Computed values

When the elementary step HCHO* → CH₂* + O* on the Ru/Si-terminated (110) surface of RuSi in the CsCl structure type is calculated with harmonic transition-state theory on r²SCAN+rVV10//rev-vdW-DF2 (remark: the same calculation in rev-vdW-DF2 missed its lab check on barriers), the base-10 logarithm of the forward reaction rate constant in s⁻¹ at 200 °C is 4.8, the base-10 logarithm of the forward reaction rate constant in s⁻¹ at 300 °C is 6.2, the base-10 logarithm of the forward reaction rate constant in s⁻¹ at 400 °C is 7.3, the log10(k_rev/s⁻¹) at 300 °C, per site at unit coverages is 0.7 and the log10 of the reactive sticking coefficient at 300 °C is -2.5.
When Y incorporated on the Hf sublattice (Y_Hf) in monoclinic HfO₂ (charge +1, spin 1, about C1 symmetry, nucleus: O with 3 Hf at 2.09 to 2.25 Å and 1 O at 2.38 Å, 3.87 Å from the atom with the most spin) is calculated with HSE06 hybrid DFT (remark: a lower, rearranged state exists), the a_iso(¹⁷O) is -24.8 MHz, the anisotropic ¹⁷O hyperfine coupling constant b (A∥ = a + 2b) is -36.4 MHz, the ¹⁷O quadrupole coupling constant is -7.75 MHz, the quadrupole asymmetry parameter is 0.23, the spin density integrated over the atom's Voronoi cell is 0.458 electrons and the s contribution to the site's PAW-sphere spin magnetisation is 0.009 electrons.
When the etch step (*Si)(*SiH)2SiH + H2O(g) → (*SiH)2SiH(OH) + *SiH (H2O breaking the Si-Si back bond) on H-covered Si(110) with one adatom bound to each topmost Si (1.25 nm² cell) is calculated with r²SCAN+rVV10, the Δμ⊥ per cell (initial surface → TS, outward positive) is 0.27 e Å, the transition-state Hirshfeld charge of the reacting oxygen atom is -0.12 e, the transition-state Hirshfeld charge of the reacting hydrogen atom is 0.11 e and the μ⊥(products adsorbed) − μ⊥(initial surface) per cell, positive toward the vacuum is -0.06 e Å.
When a Ga atom (bonded to 4 O; 3.73 Å from the defect) at interstitial H (charge +1; as a hydroxyl; nearest metals Zn at 2.6 Å, In at 2.6 Å, In at 2.7 Å, Ga at 3.3 Å and Ga at 3.6 Å) in amorphous InGaZnO4 of low density (4.75 g/cm³) is calculated with r2SCAN meta-GGA (remark: not checked against measurements; a learned potential made the glass; includes a lasting rearrangement of the glass; without the cell's charged background, about 0.2 eV higher per unit of positive charge; with the core hole its sign may differ), the initial-state Ga 1s core-level binding energy shift relative to the Ga average in the defect-free film is -0.29 eV and the initial-state contribution to the Ga 1s binding energy shift, referenced to the same atom with no defect present is 0.06 eV.